Simulation summary

Q: What does PBE give for SmNiZn [P-62m, #189]?
A: The formation energy per atom is -0.41 eV atom⁻¹.

Task: estimate the r²SCAN+rVV10 result for NaBe2F5 [P321, #150].
Answer: formation energy per atom -3.36 eV atom⁻¹